First-principles data

CdCl₂ [R3̄m], nanosheet, 5-layer slab by MACE-MPA-0+D3(BJ) (machine-learned potential) -> cleaving energy 0.21 J m⁻²
ordered SnS₀.₅Se₁.₅ [P2₁/m], nanosheet, layer number N = 1 by r2SCAN meta-GGA (remark: doubtful) -> conduction band minimum below the vacuum level 5.31 eV
ordered InAl₀.₅Ga₀.₅S₃ [R3] by r2SCAN meta-GGA -> theoretical energy gap 1.23 eV
rock-salt TiN [Fm-3m] by DFT (PBE) -> density of states within about 0.2 eV of the Fermi energy 0.424 states/eV per atom, mean magnitude of the group velocity on the Fermi surface 7.039 10⁵ m/s
2H-AgGaO₂, substitutional N impurity at the O site (NO), N doping level: 25% by rSCAN -> net magnetic moment of the simulation cell (spin only) 1 μ_B, maximum site-projected spin moment 0.312 μ_B
FeMoPSb [Pm] by WC -> density of states within about 0.4 eV of the Fermi energy 0.827 states/eV per atom, DOS spin polarization near EF -20.24 %, maximum site-projected spin moment 0.968 μ_B
ordered InAs₀.₅P₀.₅ [P4̄m2] by DFT (PBEsol) -> a 4.230 Å, unit cell dimension c 5.979 Å
In4TeSe2S [Cm], sheet, 2 layers by HSE06@PBE (remark: doubtful) -> ionization potential 5.70 eV
gamma-SnF2 [P41212], (001) surface, 12.4 Å film by DFT (PBEsol) -> conduction band minimum below the vacuum level 2.23 eV
ordered Ge₀.₅SiSn₀.₅C [P3m1] by DFT (PBEsol) -> a 3.486 Å, unit cell dimension c 8.748 Å, theoretical density 4.897 g cm⁻³, average distance from each atom to its closest neighbor 1.992 Å, minimum atomic pair distance r_min 1.861 Å
TaTi₂Se₆, substitutional P impurity at the Se site (PSe) (next to 3 Ti) in a sheet, P doping level: 5.56% by r²SCAN+SOC -> work function φ 5.20 eV
ordered ZnS₀.₄Se₀.₄Te₀.₂ [Imm2], (100) slab, film thickness 6.0 Å by optB88-vdW -> theoretical energy gap 1.41 eV
MoSSe [P6₃mc], nanosheet, layer number N = 1 by optB88-vdW (remark: doubtful) -> conduction band minimum below the vacuum level 3.85 eV
TiSiC₂ [P3m1], substitutional Al impurity at the Ti site (AlTi), on 1 of 9 sublattice sites by RPBE (remark: doubtful: it includes the strain energy of another functional's geometry) -> ΔE_sub 1.29 eV
Hf₂InN₃ [Immm] by DFT (PBEsol) -> mean interatomic distance between indium and its 6 nearest neighbouring atoms 2.299 Å
Ga3AlAs4 [P-4m2], neutral Ga vacancy (site 2 of 2), under +1% of biaxial strain in the (001) plane, 32-atom cell, from the pure elements by DFT-LDA (remark: doubtful: it includes the strain energy of another functional's geometry) -> formation energy 3.42 eV
Li₂MgBi [P4/mmm] by DFT (PBEsol) -> incompressibility 34 GPa
FeCoPtNi [Pmm2] by EAM (force field) -> mean atomic volume 11.7 Å³ per atom
Zr4TaNbW2C8 [P-1] by SevenNet-l3i5 (machine-learned potential) -> ΔEf -0.60 eV/atom
AuAgSn₂ [P3̄m1], (101̄0) slab, film thickness 7.4 Å by DFT-LDA -> work function φ 4.44 eV
fcc Ni, (001) slab, film thickness 10.4 Å by revPBE (remark: doubtful: it includes the strain energy of another functional's geometry) -> surface energy σ 2.05 J m⁻² [observed: Ni (Fm-3m): mean surface energy = 1.9 J/m² (solid-vapour, near melting point)]
gray As [R3̄m], (112̄0) slab, film thickness 13.3 Å by vdW-DF2 (remark: doubtful: the gap is so narrow that the bands may be crossed or inverted) -> theoretical direct gap Eg,dir 0.117 eV [observed: bulk As (black arsenic, Cmce): band gap = 0.3 eV (direct, bulk)]
HfZrO4 [C2/m] by GLLB-SC (remark: doubtful) -> hole effective mass (harmonic mean over directions) 2.434 m0
PdSb₂ [Pa3̄], (001) slab, film thickness 12.9 Å by DFT (PBEsol) -> surface energy σ 0.72 J m⁻²